First-principles data

crystal	case	functional	remark	polarization reversal barrier [meV per formula unit]	end-point energy difference of the switching path (final minus initial) at fixed dopant arrangement [meV per formula unit]	Psp (half the switching charge along c) [μC/cm2]
polar Pca2₁ phase of Hf0.5Zr0.5O2 with 6.25 cat.% Gd and compensating vacancies on 1.56% of O sites	(001) film with εxx = εyy = -3% in the film plane, one Hf15Zr15Gd2O63 SQS supercell, homogeneous reversal via space group Pbcm, O atoms traversing the cation planes	r2SCAN+rVV10	not checked against measurements	109.7	2.4	64.6